- Mg4LaGe2 (space group P42/mnm), H interstitial: r²SCAN (remark: in a cell of 28 atoms) binding energy of a single interstitial H atom 0.34 eV, change in cell volume induced by one extra hydrogen atom 2.3 Å3
- Bi2OS2 (space group P4/nmm), interstitial Na: a hydrogen-like model (on r2SCAN+rVV10's band mass) (remark: a hydrogen-like estimate) donor depth below E_c 0.00 eV, energy separation between the deepest defect level and the nearest band edge 0.00 eV
- calcium orthotellurate (space group R-3): r2SCAN+rVV10 bulk modulus K 115 GPa
- ZnInAlTe4 (space group I-4): the study of doping limits (r2SCAN+rVV10, against HSE06's band edges) E_CBM − E_pin for n-type doping 0.37 eV, VBM-referenced Fermi energy at the hole-doping limit 0.55 eV, lower of the two doping limits, each measured into the gap from its band edge 0.37 eV
- nickel orthovanadate (space group Cmce), (110) face: RPBE E_ad of H using RPBE -0.79 eV, E_ad of S using RPBE 0.44 eV, DFT-RPBE ΔΔE_ads(H − S) -1.22 eV
- iron diboride (space group Pnma), (100) face, spin-unpolarized: r²SCAN surface energy σ 2.9 J/m²
- Cu13Ge2 (space group C2/m), (510) face: r²SCAN work function Φ 4.8 eV
- Ga2Zr (space group Cmmm), (511) face: r²SCAN surface energy σ 1.5 J/m²
- AgC6N5H4 (space group P-1): r2SCAN+rVV10 calculated band-gap energy 2.9 eV
- SrNiSn4 (space group Cmcm): r²SCAN mass density 6.99 g/cm3, energy relative to competing phases 68 meV per atom, cohesive energy 3.55 eV per atom, D(E_F) 0.50 per eV per atom
- Y15C19 (space group P4/mnc): r²SCAN net spin moment 0.0 μ_B/atom
- Ta16Mg7AsO48 (space group Fmmm), (113) face: r²SCAN surface energy σ 1.4 J/m²